crystal, space group, theory, formation energy from the elements [eV/atom]
Ce6PaO12, R-3, r2SCAN, -3.81